AgGa2Al3 (space group No. 12) was studied in DFT-r2SCAN, where its N(E_F) equals 0.38 per eV per atom.

Within DFT-r2SCAN, Hf5Ga2Bi (space group No. 140) is found to have a N(E_F) of 0.82 per eV per atom.

Within DFT-r2SCAN, Sc5Cu4Ag (space group No. 123) is found to have a N(E_F) of 0.64 per eV per atom.

Within r²SCAN+U, Bi2FeSbO8 (space group No. 65) is found to have a N(E_F) of 0.22 per eV per atom.

Within DFT-r2SCAN, Fe5Pd6Au (space group No. 71) is found to have a N(E_F) of 0.55 per eV per atom.

Within DFT-r2SCAN, LaNi2 (space group No. 191) is found to have a N(E_F) of 0.43 per eV per atom.

La4RuSe3 (space group P2/c) was studied in r²SCAN+rVV10, where its N(E_F) equals 0.56 per eV per atom.

Within DFT-r2SCAN, MnCoSb (space group No. 129) is found to have a N(E_F) of 0.35 per eV per atom.

Y2AgSe (space group No. 166) was studied in r²SCAN+rVV10, where its N(E_F) equals 0.62 per eV per atom.

Within DFT-r2SCAN, Ti4C3 (space group C2/m) is found to have a N(E_F) of 0.37 per eV per atom.

Y3Rh2 (space group No. 164) was studied in DFT-r2SCAN, where its N(E_F) equals 0.55 per eV per atom.

Ca3CoIn3Sn2 (space group P-62m) was studied in DFT-r2SCAN, where its N(E_F) equals 0.24 per eV per atom.